Computed values

huntite-type YGa3B4O12 by HSE06 hybrid DFT -> magnetic moment 0.0 μ_B/atom
In3Ir2Li3 [R3m] by r2SCAN meta-GGA -> magnetic moment 0.0 μ_B/atom
V10Ca3O25 [P1] by r2SCAN+U (remark: the magnetic order is undecided) -> magnetic moment 0.2 μ_B/atom
AlLa3S6 [Cmc2_1] by HSE06 hybrid DFT -> magnetic moment 0.0 μ_B/atom
AgCs2SbCl6 double perovskite [Fm-3m] by r2SCAN+rVV10 -> magnetic moment 0.0 μ_B/atom
LuPaO4 [P4/mmm] by r2SCAN meta-GGA -> magnetic moment 0.0 μ_B/atom
Ruddlesden–Popper Zr2Ba3O7 by r2SCAN0 -> magnetic moment 0.0 μ_B/atom
ordered K0.5Na1.5HfO3 [P6_3/mcm] by r2SCAN meta-GGA -> magnetic moment 0.0 μ_B/atom
HfZr5N4 [C2/m] by r2SCAN meta-GGA -> magnetic moment 0.0 μ_B/atom
D019 Rh3Mo by r2SCAN meta-GGA -> magnetic moment 0.0 μ_B/atom
Sc5GeTe5 [C2/m] by r2SCAN+rVV10 -> magnetic moment 0.0 μ_B/atom
Sn2Te3 [P-3m1] by optB86b-vdW -> magnetic moment 0.0 μ_B/atom